Simulation summary

Q: What does rev-vdW-DF2 give for SiI2N(C(CH3)(NCH3))(CH3)/Si-terminated CoSi2(111)?
A: The shortest interfacial N–Si bond, adsorbate N to surface Si is 1.89 Å, the shortest interfacial Si–Co bond, adsorbate Si to surface Co is 2.22 Å, the shortest adsorbate-surface Si-Si bond length is 2.84 Å, the maximum C-N bond length within the adsorbate is 1.47 Å, the C–C bond distance in the adsorbate is 1.50 Å and the d_N–Si of the adsorbed species is 1.86 Å.

Q: What does rev-vdW-DF2 give for the SiIN(C(CH3)(NCH3))(CH3) adsorbate on Ni–Si-terminated NiSi(111)?
A: The shortest interfacial N–Si bond, adsorbate N to surface Si is 1.86 Å, the shortest interfacial Si–Ni bond, adsorbate Si to surface Ni is 2.27 Å, the shortest adsorbate-surface Si-Si bond length is 2.43 Å, the maximum C-N bond length within the adsorbate is 1.48 Å, the C–C bond distance in the adsorbate is 1.50 Å and the d_N–Si of the adsorbed species is 1.87 Å.